Computed values

Ti₂Al (P6₃/mmc, No. 194), (101̄3) slab / r²SCAN / work function Φ: 3.86 eV
Ti5Fe3 (Immm), (031) surface / r²SCAN / work function Φ: 3.63 eV
LaPtCuGe₂ (P4/nmm, No. 129), (103) slab / r²SCAN / work function Φ: 3.99 eV
TiGe (Pnma), (110) surface / GGA-PBEsol / work function Φ: 4.08 eV